a free-standing (111) film of 6 cation layers cut from monoclinic (P21/c) ZrO2, bare, doped with 1 Sr for Zr and 1 O vacancy per 49 Å² cell, dopants in the middle layers by PBEsol on r2SCAN+rVV10 geometries (remark: not checked against measurements) -> energy of solution of rock-salt SrO with formation of monoclinic ZrO2 1.238 eV per Sr, absolute difference in vacuum-level step between the doped and undoped films 0.28 eV
m-Hf0.5Zr0.5O2 (001) slab in vacuum (P21/c, 6 cation layers), Hf and Zr in alternate planes, 2×1 cell, bare, doped with 1 Sr for Hf and 1 O vacancy per 53 Å² cell, dopants in the outermost cation layer at the face with the lower vacuum level before doping by r2SCAN on r2SCAN+rVV10 geometries (remark: not checked against measurements; includes a lasting rearrangement of the host) -> energy of solution of rock-salt SrO with formation of monoclinic HfO2 -1.248 eV per Sr, doping-induced change in the vacuum-level step (face with the higher undoped vacuum level minus face with the lower) 1.30 eV